LiBC in F-43m by DFT (r2SCAN) → mass density 2.63 g/cm³, ΔE vs. competing phases 614 meV/atom, cohesive energy (E<sub>coh</sub>) 4.96 eV per atom
LiCd13Ti6Cl38 in R-3 by r2SCAN+U+rVV10 (remark: the magnetic order is undecided) → net spin moment 0.22 μB per atom